DFT results

Crystal & Method & Remark & Result \\
\hline
Pm-3m HoHg(111) on C2/c CaGa4O7(20-1) & r2SCAN+rVV10 with HSE06 band edges & this method failed a lab check: a barrier's change between two metals on one substrate; 4f levels left out & n-SBH 0.288 eV; p-SBH 4.20 eV \\
BaSrTi$_{2}$O$_{6}$ (110) [perovskite (100)] on a NaTmS$_{2}$ (10$\bar{1}$4) substrate & r2SCAN+rVV10 with HSE06 band edges & 4f levels left out & valence-band edge of the film above that of the substrate -2.01 eV; conduction-band edge of the film above that of the substrate -1.87 eV \\